formula	space group	case	theory	remark	result
trigonal V2CS2	P-3m1, #164	point defect v_C (q = 0), 35-atom host supercell	HSE06+D3(BJ)	-	electronic DOS in a window of about ±0.4 eV centered on the Fermi energy 0.300 states/eV per atom
MgCu2In2S5	Cm	(010) surface, 5.9 Å film	r2SCAN	-	work function Φ 4.7 eV
monoclinic Pt3AgCu8	C2/m, #12	-	r2SCAN+rVV10	-	formation energy per atom -0.1 eV/atom
Hf2PtSe4Te2	-	neutral Pt-on-Se antisite (site 3 of 4) in a sheet, 27-atom cell, from the pure elements	HSE06	-	formation energy E_f 1.6 eV
zinc-blende InP	F-43m	Mo substituting for In, 1 in 16	PBEsol	-	energy of substitution 2.0 eV
cubic pyrochlore Ca2Nb2O7	-	point defect Pt_Nb, 1-in-8 replacement	r2SCAN+D3(BJ)	-	total magnetic moment per cell 1 Bohr magnetons; largest local magnetic moment (spin contribution) 0.184 Bohr magnetons
cubic LaYOs4	F-43m, #216	point defect Sr_Y, 1-in-4 replacement	AM05	doubtful: it includes the strain energy of another functional's geometry	energy of substitution 2.0 eV
(010) orthorhombic Be2CdSe3 surface	Fdd2, #43	11.6 Å thick	HSE06	-	mean nearest-neighbor separation 2.262 angstrom; separation of the film's two opposite outermost atomic planes 9.901 angstrom; minimum atomic pair distance r_min 2.134 angstrom
hexagonal Y4InSnC2	P-6m2, #187	point defect Ge_In, 1-in-4 replacement	vdW-DF2	doubtful: it includes the strain energy of another functional's geometry	energy of substitution -0.3 eV
B4 MgSe	-	point defect Si_Se, 1-in-36 replacement	SOGGA	doubtful: it includes the strain energy of another functional's geometry	energy of substitution 5.3 eV
rhombohedral Ta4MoS3Se7	R3m, #160	point defect V_Se (q = 0) (site 6 of 7), 45-atom host supercell	r2SCAN+D3(BJ)	-	average outward displacement of the defect's nearest neighbors 0.264 angstrom; displacement d_max of the most displaced host atom 0.625 angstrom
orthorhombic CaYAu2Ga4	Amm2, #38	point defect Zr_Ca, 1-in-4 replacement	r2SCAN	-	unit-cell edge length a 6.614 angstrom; b 4.466 angstrom; unit-cell parameter c 10.26 angstrom; avg. dopant–NN distance (17 neighbors) 3.259 angstrom; change in average atomic volume -1.379 %